Simulation summary

| compound | symmetry | theory | shear modulus of elasticity [GPa] | E [GPa] | measured |
|---|---|---|---|---|---|
| LaAl₂As₃ | Cmc2₁, no. 36 | r²SCAN | 20 | 55 | - |
| TlBi₄In₇S₁₈ | Pm, no. 6 | r²SCAN | 17 | 41 | - |
| Pd11Ag24Sb | Cm | r²SCAN | 36 | 98 | - |
| CsY3Ge5 | Cmcm | PBEsol | 32 | 78 | - |
| NaNi₂CoO₆ | I4₁/amd, no. 141 | r²SCAN+U+rVV10 | 49 | 132 | - |
| ordered Cs₀.₅Rb₀.₅InSbTe | P1̄, no. 2 | r²SCAN+rVV10 | 8 | 21 | - |
| Li₂CaNi₃O₈ | P4₃32, no. 212 | r²SCAN | 60 | 153 | - |
| Ca₆Au₂Si₉ | Fmm2, no. 42 | r²SCAN | 45 | 110 | - |
| SrGa₄Se₇ | Pmn2₁, no. 31 | r²SCAN+rVV10 | 11 | 30 | - |
| anatase TiO2 | I41/amd | r²SCAN+U | 62 | 170 | TiO2 (phase not stated): shear modulus 112 GPa (298 K, isotropic average from single-crystal elastic constants), Young's modulus 290 GPa (ceramic) |
| La₂Pd₃O₉ | I23, no. 197 | r²SCAN | 55 | 138 | - |
| BeSnAs2 | Pna21 | r²SCAN+rVV10 | 46 | 114 | - |
| Ca₅ScS₆ | P3̄m1, no. 164 | r²SCAN | 47 | 115 | - |
| HfZr₂Al₁₂C₁₂ | P3̄1m, no. 162 | r²SCAN | 138 | 332 | - |
| NaPd₄Si₄ | I422, no. 97 | r²SCAN | 40 | 108 | - |
| ordered Mg₀.₅Cd₀.₅SnP₂ | I4̄, no. 82 | r²SCAN+rVV10 | 30 | 78 | - |
| OsIrSiP7 | Pc | r²SCAN | 117 | 284 | - |
| LaSiO₂N | C2/c, no. 15 | r²SCAN | 62 | 161 | - |
| Zr₃C₂ | Fddd, no. 70 | r²SCAN | 112 | 273 | - |
| Ba₄Cu₃O₆(SeO₃) | R3m, no. 160 | r²SCAN+U | 40 | 105 | - |
| RbLiO | Pnma, no. 62 | r²SCAN | 13 | 35 | - |
| Sr₂GdOsO₆ | C2/m, no. 12 | r²SCAN | 56 | 149 | - |
| ordered Mg₀.₅Hg₀.₅Te | P4̄m2, no. 115 | r²SCAN+rVV10 | 13 | 35 | - |
| Th2CAs | I-42d | r²SCAN+rVV10 | 59 | 151 | - |